orthorhombic Sr3Ni4Si4 (Immm, No. 71) / DFT (r2SCAN) / worst-axis resistivity scaling figure of merit ρ0 × λ 47.2 ×10⁻¹⁶ Ω m²
FePdSb4 (P2/m) / DFT (r2SCAN) / worst-axis resistivity scaling figure of merit ρ0 × λ 119 ×10⁻¹⁶ Ω m²
monoclinic Ca3Au3Si (C2/m, No. 12) / DFT (r2SCAN) / worst-axis resistivity scaling figure of merit ρ0 × λ 65.9 ×10⁻¹⁶ Ω m²
tetragonal MnRhPtIn (I-4m2, No. 119) / DFT (r2SCAN) / worst-axis resistivity scaling figure of merit ρ0 × λ 40.2 ×10⁻¹⁶ Ω m²
tetragonal Ba4AgIn3 (P4/mmm, No. 123) / DFT (r2SCAN) / worst-axis resistivity scaling figure of merit ρ0 × λ 44.7 ×10⁻¹⁶ Ω m²
monoclinic Sm3Co2Ge4 (C2/m, No. 12) / DFT (r2SCAN) / worst-axis resistivity scaling figure of merit ρ0 × λ 52.3 ×10⁻¹⁶ Ω m²
orthorhombic RbHgSnTe3 (Cmcm, No. 63) / r2SCAN+rVV10 / worst-axis resistivity scaling figure of merit ρ0 × λ 84.6 ×10⁻¹⁶ Ω m²
tetragonal MgNi2RhC (P4/mmm, No. 123) / DFT (r2SCAN) / worst-axis resistivity scaling figure of merit ρ0 × λ 15.5 ×10⁻¹⁶ Ω m²